1. In2TeO6 (space group P321, No. 150): r2SCAN+rVV10 mean atomic volume 12.3 Å³ per atom
2. HfInTe (space group P4/nmm, No. 129): DFT (r2SCAN) mean atomic volume 23.8 Å³ per atom
3. W4VB3 (space group I4/mcm, No. 140): DFT (r2SCAN) mean atomic volume 11.4 Å³ per atom
4. Sn2Ti6N (space group I4/mmm, No. 139): DFT (r2SCAN) mean atomic volume 16.0 Å³ per atom